formula  system  method  remark  result
Nb_6/SiO2(101) (α-cristobalite, 2.4 OSiMe3 nm⁻², 2.4 OH nm⁻²)  most stable cluster geometry obtained, surface reaction not included  HSE06+D3(BJ)//r²SCAN+rVV10  the same calculation in r2SCAN+rVV10 missed its lab check; may include a change of the surface itself; an atom lies within the surface; rests on an intact structure that is metastable against reacting with the surface  binding energy per atom against free atoms (positive if bound) 4.01 eV; energy to split into adsorbed clusters of 4 and 2 atoms 5.22 eV
hydroxylated monoclinic HfO2(-111) surface (2.3 terminal OH/nm², 2.3 bridging OH/nm²)  surface O atom (bonded to Mo of the adsorbate; accepting an H bond from O; 0.9 Å above the adsorbate-free surface's top heavy atom) beside the adsorbed product of the step O-MoCl4* + H2O → O-MoCl3(OH)* + HCl (earlier: MoCl5 binds at O-H and loses Cl as HCl), coverage 0.76 × 10¹⁴ cm⁻²  HSE06 ΔSCF on r²SCAN+rVV10 geometries  its lab check passed, but had no case like this; the product may have lower forms  core-level O 1s binding energy (from the vacuum level of the adsorbate-free surface, calibrated to one measured line) 536.54 eV; core-level O 1s binding-energy shift (relative to the substrate's own line) 1.35 eV